Calculated properties

gaseous IrO2H, name: hydridodioxoiridium | binary-encounter-Bethe (BEB) theory on G0W0 levels//ωB97X-D3(BJ) (remark: not checked against measurements) | peak total electron-impact ionization cross section: 8.53 Å² | electron energy at the peak of the ionization cross section: 88 eV
gaseous CS, name: carbon monosulfide | binary-encounter-Bethe (BEB) theory on G0W0 levels//ωB97X-D3(BJ) (remark: this method missed its lab check) | peak total electron-impact ionization cross section: 5.07 Å²
gaseous BMe(NH2)2, name: diamino(methyl)borane | binary-encounter-Bethe (BEB) theory on Hartree-Fock orbitals with an ωB97M-V threshold (remark: this method missed its lab check) | peak total electron-impact ionization cross section: 9.87 Å²
gaseous SiH2(C2H4), name: (ethylene)dihydridosilicon | binary-encounter-Bethe (BEB) theory on Hartree-Fock orbitals with an ωB97M-V threshold (remark: this method missed its lab check) | peak total electron-impact ionization cross section: 9.37 Å²
gaseous AsF5, name: arsenic pentafluoride | binary-encounter-Bethe (BEB) theory on G0W0 levels//ωB97X-D3(BJ) (remark: this method missed its lab check) | peak total electron-impact ionization cross section: 8.25 Å²
gaseous NbF5(py), name: pentafluoro(pyridine)niobium | binary-encounter-Bethe (BEB) theory on G0W0 levels//ωB97X-D3(BJ) (remark: not checked against measurements) | peak total electron-impact ionization cross section: 21.9 Å² | electron energy at the peak of the ionization cross section: 96 eV
gaseous Fe(CO)4(NMe3), name: tetracarbonyl(trimethylamine)iron | binary-encounter-Bethe (BEB) theory on Hartree-Fock orbitals with an ωB97M-V threshold (remark: not checked against measurements; its ionization threshold is unsure) | peak total electron-impact ionization cross section: 23.3 Å² | electron energy at the peak of the ionization cross section: 94 eV